First-principles data

formula  symmetry  system  method  remark  result
Nb  Im-3m  interstitial Zn (Zn_{i}) diffusion  RPBE on r2SCAN geometries  not checked against measurements  solution energy at the highest saddle point, relative to bulk Zn 3.14 eV
Ta2N  P-3m1  free-standing 2.94 nm thick (0001) film, 18 atomic layers, both faces Ta-terminated and cut 1.26 Å above the next N layer  DFT (r2SCAN)  not checked against measurements  excess energy with respect to bulk at 0 K 0.177 eV/atom; surface excess energy based on nominal area at 0 K 3.11 J m-2
interstitial Rh atom in densified a-SiO2  -  charge state +1, EF at midgap, averaged over the lowest-energy site of each cell  r2SCAN+rVV10 on r2SCAN geometries  not checked against measurements; the glass is a bond-switching model  E_sol vs. bulk Rh 3.34 eV; E_sol (ref. free Rh atom) -2.45 eV
polar o-ZrO2 with 3.12% of the cations replaced by Zn and 1.56% of the O sites left vacant as compensation  -  film orientation (001), biaxial strain 0%, one Zr31ZnO63 SQS, switching path: uniform, polar ↔ spacer layer swap  r2SCAN+rVV10  -  average anion displacement relative to the cations 0.544 Å; average effective charge carried by an anion during switching -1.97 e
α-Al2O3  R-3c  Ge on Al's site next to a vacancy of O, net spin 0 μB at charge +1 and 1 μB at charge 0  DFT (r2SCAN)  -  ΔQ (+1/0) 1.50 amu^½ Å; largest single-atom relaxation between charge states +1 and 0 0.15 Å
the reaction AlF* + H* → Al* + HF* on Al-terminated D023-ZrAl3(110)  -  -  optB88-vdW//rev-vdW-DF2  the same calculation in rev-vdW-DF2 missed its lab check; a lower path, on which other bonds change too, may exist  activation barrier with respect to the separately adsorbed reactants 2.16 eV
hexagonal BN  -  Mg_{B}–V_{N} complex, at the measured lattice, charge -1, spin 1/2, about Cs symmetry, nucleus: N with 3 B at 1.47 Å and 1 Mg at 2.34 Å, 4.09 Å from the atom with the most spin  hybrid DFT (HSE06)  -  ¹⁴N isotropic hyperfine coupling constant 3.74 MHz; axial part b of the ¹⁴N hyperfine interaction (A∥ = a_iso + 2b) 0.57 MHz; ¹⁴N quadrupole coupling constant e²qQ/h 0.15 MHz; asymmetry parameter of the electric-field-gradient (EFG) tensor 0.67; spin density integrated over the atom's Voronoi cell 0.010 electrons; atomic s spin population ρs (PAW sphere) 0.001 electrons
gaseous O3  -  10 Pa in 100 Pa of N2  unimolecular rate theory on CCSD(T)//PBE0-D3(BJ)  the same calculation in ωB97M-V missed its lab check on main-group rates; the program warned about an electronic state  log10 of an upper bound on the total one-step unimolecular decomposition rate in s⁻¹ at 100 °C -4.2; log10 of an upper bound on the total one-step unimolecular decomposition rate in s⁻¹ at 200 °C -1.6; log10 of an upper bound on the total one-step unimolecular decomposition rate in s⁻¹ at 300 °C 0.1; log10 of an upper bound on the total one-step unimolecular decomposition rate in s⁻¹ at 400 °C 1.3; temperature at which the upper bound on the total single-step unimolecular decomposition rate constant reaches 0.01 s⁻¹ 180 °C
a-InGaZnO (In:Ga:Zn = 5:1:6)  -  O atom (neighbours Zn at 1.90 Å (which has 4 O), Zn at 2.01 Å (5 O), In at 2.06 Å (5 O); 3.16 Å from the defect) at an O vacancy holding one H (charge -1; as H on metal; the missing O was bonded to 3 In and 1 Zn; nearest metals Zn at 1.7 Å, In at 1.9 Å, In at 2.7 Å, Zn at 3.1 Å and In at 3.2 Å)  r2SCAN ΔSCF  not checked against measurements; a learned potential made the glass; metals trap two of the electrons, and in HSE06 such forms are almost never as stable as charge +1; without the cell's charged background, about 0.2 eV higher per unit of positive charge  ΔBE(O 1s) relative to the O mean in the defect-free film -0.96 eV
antiparallel MgBr2 bilayer whose upper layer is translated by 1/6 of the long diagonal of the cell relative to AbC CbA stacking  -  sites lettered from the bottom, anions in capitals, AbC AcB is at 1/3  r2SCAN+rVV10  not checked against measurements  ΔE vs. AbC AcB stacking 32.29 meV per unit cell; vdW gap d_vdW (atomic plane to atomic plane) 3.639 Å; out-of-plane potential difference (top minus bottom, in vacuum) -0.7 mV
clean (110) surface of tungsten  -  Cl atom (bonded to 3 W of the surface; one of 3 alike) of the adsorbed product of the step TiCl2* → TiCl* + Cl* (earlier: TiCl4 dissociates at its bond to Cl, then the fragment gives Cl to the face), adsorbed at an areal density of 0.88/nm²  r2SCAN ΔSCF on r2SCAN+rVV10 geometries  its lab check passed, but had no case like this; the product may have lower forms  Cl 2p3/2 core-level binding energy relative to EF (calibrated against one experimental peak) 199.59 eV
Si  Fd-3m  Si-site S impurity at the 90-degree Shockley partial dislocation, Burgers vector 1/6⟨112⟩, line along ⟨110⟩, glide plane (111), core structure: glide set, with the double-period reconstruction, one defect per 15.4 Å of line  DFT (r2SCAN)  this method missed its lab check  Eb to the dislocation (Eb > 0 attractive), EF at midgap, q_core = 0, q_bulk = +1 1.28 eV; Eb to the dislocation (q = 0, Eb > 0 attractive) 1.48 eV
indium zinc oxide (amorphous, 2 In per 1 Zn)  -  In atom (bonded to 5 O at 2.09 to 2.17 Å), pristine, quenched model 4  r2SCAN with semicore states  such values missed their lab check, which had only other elements; a learned potential made the glass  QCC C_Q for In-115 272 MHz
gallium zinc oxide (amorphous, 2 Ga per 1 Zn)  -  O atom (bonded to 1 Ga and 2 Zn at 1.87 to 1.96 Å), pristine, quenched model 8  LAK on r2SCAN geometries  such values missed their lab check; a learned potential made the glass; the sign means little, as η is near 1  ¹⁷O C_Q -3.59 MHz
indium zinc oxide (amorphous, 1 In per 3 Zn)  -  O atom (bonded to 2 In and 2 Zn; 3.92 Å from the defect) at an O vacancy with one H 3.5 Å away (charge -1; as H on metal; the missing O was bonded to 1 In and 3 Zn; the metals nearest to the vacant site are Zn at 1.5 Å, Zn at 2.0 Å, Zn at 2.1 Å, In at 2.1 Å and In at 3.5 Å)  DFT (r2SCAN)  such values missed their lab check; a learned potential made the glass; it may ionize in a larger cell; metals trap two of the electrons, and in HSE06 such forms are almost never as stable as charge +1; the sign means little, as η is near 1  ¹⁷O C_Q 2.54 MHz; EFG tensor asymmetry 0.97
CuCl2(001)  -  reaction Cu(CF3COO)* + Cl* → Cu vacancy + CuCl(CF3COO)(g) at a top Cu atom (originally bonded to 4 Cl), 1.67 nm² cell  HSE06-D3(BJ)//r2SCAN+rVV10  not checked against measurements; a lower magnetic state may exist; its electronic state is in doubt  etch product desorption energy 3.06 eV